Simulation summary

amorphous phase of Nb2O5, reaction Nb-O + H2O → Nb-OH + H-O of one molecule with one Nb-O bond, at one 1.86 Å bond picked for a low transition state and for a low product, with the attacked Nb bonded to 5 O, and the leaving O to 2 Nb at an angle of 110° to the bond by r2SCAN+rVV10 (remark: barely checked against measurements; a learned potential made the glass; other bonds change too; probably about 0.2 eV too low, to judge by coupled cluster on molecules; the search is unsure in glasses with a metal; the attacked bond doesn't fully break; counted from a lower form of the glass) -> ΔE‡ (relative to the separated gas molecule and glass) -0.42 eV
W (110), bare, reaction HfCpCl3 → Hf(C5H5)Cl2* + Cl* (HfCpCl3 = trichloro(cyclopentadienyl)hafnium) at a full inhibitor layer of acetic acid (bound by AcOH → C2H3O2* + ½ H2; 7.4 per nm²), 1.48 nm² cell by rev-vdW-DF2//r2SCAN+rVV10 (remark: not checked against measurements; the inhibitors move aside, over an unknown barrier) -> ETS − E(separated reactants) 2.19 eV, activation energy Ea referenced to the adsorbed state 2.69 eV, final-state energy with products adsorbed, relative to reactants at infinite separation 1.30 eV